First-principles data

- ScBi₂GaO₆ (R3, rhombohedral): PBEsol density 8.179 g/cm³, mean distance to the nearest neighbour 2.059 Å, lattice constant a 5.616 Å, lattice constant c 14.02 Å, mean distance from the Ga site to its 6 nearest neighbours 2.011 Å
- Ni₃In₂Bi₂ (C2/m, monoclinic), (100) in-plane biaxial strain of +4.5%, no out-of-plane cell relaxation: AM05 density of states within about 0.2 eV of the Fermi level 0.570 states/eV per atom